r2SCAN, against HSE06's band edges run on Ba1 Mg1 O2 (P3_121, No. 152), interstitial zinc (Zn_i) finished: donor level below the CBM = 1.48 eV, deepest defect energy level (above the VBM or below the CBM, whichever is closer) = 1.48 eV
r²SCAN run on Cu2 In1 Mg6 (P-62m, No. 189) finished: volume per atom = 19 Å³ per atom